Computed values

With r2SCAN, we obtain for LaTaAsO (space group P4/nmm) a Drude plasma frequency of 3.09 eV, a root mean square (RMS) electron velocity on the Fermi surface of 3.92 ×10⁵ m/s, a ρ_0 × λ of 28.3 ×10⁻¹⁶ Ω m², a minimum plasma frequency of 0.72 eV, an ω_p,max of 3.75 eV and a product of bulk resistivity and mean free path (ρ_0λ) along the optimal axis of 20.1 ×10⁻¹⁶ Ω m².
With r2SCAN, we obtain for MgNb₅Ru₆ (space group Immm) a Drude plasma frequency of 2.67 eV, a root mean square (RMS) electron velocity on the Fermi surface of 2.47 ×10⁵ m/s, a ρ_0 × λ of 20.0 ×10⁻¹⁶ Ω m², a minimum plasma frequency of 2.59 eV, an ω_p,max of 2.72 eV and a product of bulk resistivity and mean free path (ρ_0λ) along the optimal axis of 18.8 ×10⁻¹⁶ Ω m².
Calculations on SbAs (space group C2/m) with r2SCAN+rVV10 yield a Drude plasma frequency of 1.17 eV, a root mean square (RMS) electron velocity on the Fermi surface of 5.66 ×10⁵ m/s, a ρ_0 × λ of 214 ×10⁻¹⁶ Ω m², a minimum plasma frequency of 0.98 eV, an ω_p,max of 1.32 eV and a product of bulk resistivity and mean free path (ρ_0λ) along the optimal axis of 176 ×10⁻¹⁶ Ω m².
Calculations on Ni9S8 (space group Fm-3m) with r2SCAN yield a Drude plasma frequency of 2.85 eV, a root mean square (RMS) electron velocity on the Fermi surface of 2.46 ×10⁵ m/s, a ρ_0 × λ of 16.5 ×10⁻¹⁶ Ω m² and a spin polarization of the current of 40 %.